Task: estimate the r2SCAN+rVV10 result for the band of the bend of OH bonded to Si (mixed with the Si-O stretch of OH bonded to Si; motion of the slab's own bonds; the highest in wavenumber of 3 such; one mode per cell) at the reacting site before the step O-H* + O-MoOCl3* → (O)2MoOCl2* + HCl (earlier: MoOCl4 binds at O-H and loses Cl as HCl) on a-SiO2 surface at a coverage of 4.1 OH/nm² (1.5 nm² surface cell) (remark: not checked against measurements; one small patch, and a learned potential made the glass).
Answer: infrared intensity (per cell, field normal to the surface) 15 km/mol